r²SCAN predicts that NiRh4Ir5 [P4/mmm] has a ΔHf of 0.0 eV/atom.

r2SCAN+U predicts that Ba2CuZnCr2F14 [C2/c] has a ΔHf of -3.2 eV/atom.

r²SCAN gives Ag8InGa4 [C2/m] a ΔHf of 0.0 eV/atom.

r²SCAN predicts that MnIn5 [I4/mcm] has a ΔHf of 0.0 eV/atom.